At the PBE0-D3(BJ)/SMD//B3LYP-D4 level, Ti–N bond breaking by HF2⁻(aq) in the TiF3-NH2 cluster model of an oxidized Ti nitride surface (explicit solvation by 3 further H2O, 1 mol dm⁻³ etchant, mechanism in which the metal first coordinates the new ligand) (remark: this method missed its lab check; the change with temperature is unreliable; another path, with a much lower barrier, may be taken instead; the metal has fewer neighbors than in many solids, so may react far more easily than its film; the metal may hold too few waters; ωB97M-V's barriers on metals are below measured ones) shows a log10 of the Eyring rate constant per bond (s⁻¹) at 80 °C and 1 M etchant of 6.1.
According to r2SCAN-D4/SMD//B3LYP-D4, the aqueous cleavage of the Si-O bond of Si((CH2)3NH2)(OH)2-OSiH3 (a cluster model of a low-k film or a silane's monolayer) by H3PO4 (3 further explicit waters, etchant at 1 mol/L, associative path) (remark: this method missed its lab check; the change with temperature is unreliable) has a log10 of the Eyring rate constant per bond (s⁻¹) at 80 °C and 1 M etchant of 4.7 and a log10 of the Eyring rate constant per bond (s⁻¹) at 160 °C and 1 M etchant of 6.1.
At the PBE0-D3(BJ)/SMD//B3LYP-D4 level, the breaking of the Si-N bond of Si(OSiH3)(NH2)2-NHSiH3 by HF together with HCl in water (silicon oxynitride cluster model) (1 M pre-complexed etchant, +3 explicit H2O, associative route) (remark: this method missed its lab check; the change with temperature is unreliable; probably overstates the barrier, as another protonated group would leave first; ωB97M-V's Si-N barriers are far below those from measured etch rates) shows a decadic logarithm of the Eyring–Polanyi rate per bond in s⁻¹ at 80 °C with the pre-formed etchant complex at 1 mol dm⁻³ of 7.8.
At the r2SCAN-D4/SMD//B3LYP-D4 level, the aqueous cleavage of the Sc-N bond of Sc(OH)F(H2O)-NHSc(OH)2(H2O) (a cluster model of ScN) by HF2⁻ (3 further explicit waters, etchant at 1 mol/L, a path on which the metal first binds the new group) (remark: this method missed its lab check; the change with temperature is unreliable; the metal has fewer neighbors than in many solids, so may react far more easily than its film; the metal may hold too few waters; ωB97M-V's barriers on metals are below measured ones; forms with a further bridge, which can be much lower, were left out) shows a log10 of the Eyring rate constant per bond (s⁻¹) at 80 °C and 1 M etchant of 7.0.
According to LC-ωPBE-D3(BJ)/SMD//B3LYP-D4, the reaction Si(SiH3)F2-SiH3 + H2O (Si-Si cleavage, aqueous, Si cluster model) (1 further explicit water, in pure water, direct path with no adduct) (remark: this method missed its lab check; the change with temperature is unreliable) has a log10(k_Eyring/s⁻¹) per bond at 80 °C in pure water of -6.5 and a log10(k_Eyring/s⁻¹) per bond at 160 °C in pure water of -4.2.
At the PBE0-D3(BJ)/SMD//B3LYP-D4 level, aqueous etching of the Hf-O bond in a Hf(OH)3-OAl(OH)2(H2O) cluster modelling doped or mixed HfO2 by HF assisted by H3O⁺ (explicit solvation by 3 extra waters, 1 molar etchant in preassociated form, bond from metal to entering group formed first) (remark: this method missed its lab check; the change with temperature is unreliable; the metal has fewer neighbors than in many solids, so may react far more easily than its film; the metal may hold too few waters; ωB97M-V's barriers on metals are below measured ones; forms with a further bridge, which can be much lower, were left out) shows a decadic logarithm of the Eyring–Polanyi rate per bond in s⁻¹ at 80 °C with the pre-formed etchant complex at 1 mol dm⁻³ of 5.6.
At the r2SCAN-D4/SMD//B3LYP-D4 level, aqueous OH⁻ cleaving the Si-Si bond of SiF3-SiH2BH3⁻ (boron-doped Si, cluster model) (with 3 extra explicit water molecules and 1 M etchant, via an associative route) (remark: this method missed its lab check; the change with temperature is unreliable; continuum solvation is poor at so high a charge) shows a log10 of the Eyring rate constant per bond (s⁻¹) at 80 °C and 1 M etchant of -4.2.
At the PBE0-D3(BJ)/SMD//B3LYP-D4 level, the aqueous reaction in which the HO2⁻ anion oxidizes the silicon–germanium bond of the SiGe model cluster Si(GeH3)(OH)2-GeH3 (additional explicit waters: none, etchant: 1 mol/L, oxidation mechanism: stepwise) (remark: this method missed its lab check; the change with temperature is unreliable; with so few waters the barrier may be far off; ωB97M-V's barriers for Ge and SiGe are far above those from measured etch rates) shows a log10 of the Eyring rate constant per bond (s⁻¹) at 80 °C and 1 M etchant of 6.9.
At the LC-ωPBE-D3(BJ)/SMD//B3LYP-D4 level, aqueous Si–N hydrolysis of the Si(OH)3-NHSiH3 cluster model of SiN_x with water as the attacking species (neat H₂O, associative path, 2 added explicit H₂O) (remark: this method missed its lab check; the change with temperature is unreliable; ωB97M-V's Si-N barriers are far below those from measured etch rates) shows a log10(k_Eyring/s⁻¹) per bond at 80 °C in pure water of -1.8 and a log10(k_Eyring/s⁻¹) per bond at 160 °C in pure water of -0.9.
At the ωB97M-V/C-PCM//B3LYP-D4 level, H3O⁺-assisted cleavage of the Hf–N bond in HfF3-NH2 (a model cluster for the oxidized hafnium nitride surface) by HF in water (explicit solvation by 3 extra waters, 1 molar etchant in preassociated form, bond from metal to entering group formed first) (remark: this method missed its lab check; the change with temperature is unreliable; the metal has fewer neighbors than in many solids, so may react far more easily than its film; the metal may hold too few waters; ωB97M-V's barriers on metals are below measured ones) shows a decadic logarithm of the Eyring–Polanyi rate per bond in s⁻¹ at 80 °C with the pre-formed etchant complex at 1 mol dm⁻³ of 4.7.
According to DLPNO-CCSD(T)/CBS//B3LYP-D4 plus ωB97M-V/SMD solvation, the oxidation of the Si-H bond of Si(OH)3-H by H2O2 in aqueous HCl (1 mol dm⁻³ preassociated etchant, 3 further water molecules treated explicitly, oxidation in more than one elementary step) (remark: this method missed its lab check; the change with temperature is unreliable) has a decadic logarithm of the Eyring–Polanyi rate per bond in s⁻¹ at 80 °C with the pre-formed etchant complex at 1 mol dm⁻³ of -4.6.
At the PBE0-D3(BJ)/SMD//B3LYP-D4 level, Si–C scission (cluster: Si(OH)2F-CH3, model for: low-k OSG, etchant: aq. NH2O⁻) (with 3 extra explicit water molecules and 1 M etchant, via an associative route) (remark: this method missed its lab check; the change with temperature is unreliable; B3LYP-D4 and ωB97M-V disagree, so the saddle may be misplaced) shows a log10 of the Eyring rate constant per bond (s⁻¹) at 80 °C and 1 M etchant of -9.6.